First-principles data

An O atom (neighbours Zn at 1.92 Å (which has 4 O), Zn at 1.96 Å (4 O), In at 2.27 Å (5 O), In at 2.27 Å (6 O); 2.49 Å from the defect) at an O vacancy (charge +2; the missing O was bonded to 2 In and 1 Zn; nearest metals In at 2.2 Å, Zn at 2.5 Å, Ga at 2.9 Å, In at 3.4 Å and Zn at 3.5 Å) in amorphous InGaZnO4 (cooled at 3 K/ps) was studied in DFT (r2SCAN) (remark: not checked against measurements; a learned potential made the glass; without the cell's charged background, about 0.2 eV higher per unit of positive charge; with the core hole its sign may differ), where its O 1s binding energy shift in the initial-state approximation, relative to the O mean in the pristine film equals 0.57 eV and its ΔE_B(O 1s, initial state) with respect to the same site in the defect-free cell equals 0.88 eV.